{"compound": "ScTi2Co3", "space_group": "P4/mmm, no. 123", "method": "DFT (r2SCAN)", "net moment [μB/atom]": 0.34}
{"compound": "Hf4Bi5Sb3", "space_group": "Fmm2, no. 42", "method": "HSE12s+SOC", "volume [Å³/atom]": 25.7}